Q: What does r²SCAN, from the Fermi surface give for cubic Ba1 P1 Rh1 in P2$_{1}$3?
A: The mean plasma energy ħω_p is 2.29 eV.

Task: estimate the linear response in r²SCAN result for tetragonal Au1 Rh1 Zn2 in P4/mmm.
Answer: electron-phonon mass enhancement parameter λ 0.16

Task: estimate the an independent-particle absorption spectrum (r²SCAN+rVV10, shifted to HSE06's gap) result for monoclinic I1 Te1 in C2/m.
Answer: birefringence at 589 nm 1.485, optical constant n at 589 nm 4.80 and theoretical absorption onset relative to the band gap 0.33 eV

Task: estimate the r²SCAN result for orthorhombic Al1 La1 O5 Sr2 in Fmmm.
Answer: magnetic moment 0.0 Bohr magnetons per atom

Q: What does rev-vdW-DF2 give for TiGe2OF6 in C2?
A: The theoretical band gap E$_{g}$ is 3.3 eV.

Task: estimate the PBEsol result for cubic Hf1 Ir2 Lu1 in Fm$\bar{3}$m.
Answer: magnetic moment 0.0 Bohr magnetons per atom

Task: estimate the r²SCAN+rVV10 result for orthorhombic Al2 S2 Te1 in Imm2.
Answer: theoretical minimum vertical gap between the valence and conduction bands 0.29 eV

In experiments on NaNO2 (Imm2), the formation enthalpy is -358.65 kJ/mol (298 K).
Task: estimate the r²SCAN result for NaNO2 in Imm2.
Answer: ΔH$_{f}$ -0.9 eV/atom